{"formula": "Si₂H₄O₂SSe", "sg": "Pc, #7", "case": "P = 2 GPa", "xc": "HSE06+D3", "calculated band gap [eV]": 4.40}
{"formula": "Te2I", "sg": "C2/m", "xc": "HSE06+D3(BJ)", "calculated band gap [eV]": 0.75, "lab value": "Te2I (phase not stated): band gap = 0.69 eV (single crystal, thermal gap from conductivity, electrical conductivity vs temperature)"}
{"formula": "La2SiO5", "sg": "C2/c", "xc": "hybrid DFT (HSE06)", "calculated band gap [eV]": 5.57, "lab value": "La2SiO5 (P21/c): optical gap = 4.94 eV (undoped, indirect-allowed Tauc plot, diffuse reflectance)"}
{"formula": "C₃H₆N₈", "sg": "P1̄, #2", "case": "P = 4 GPa", "xc": "HSE06+D3(BJ)", "calculated band gap [eV]": 5.16}